Simulation summary

At the r2SCAN with HSE06 band edges level, F on Se's site in CoPSe (Pbca) (in the growth that favours it most) (remark: further charges may be stable) shows a formation energy with the Fermi level at midgap of 2.14 eV.
According to HSE06, a V_Tl center in TlLuTe₂ (R3̄m, #166) has a trap level E_t − E_v (0/1-) of 0.00 eV and a trap depth E_c − E_t (0/1-) of 0.96 eV.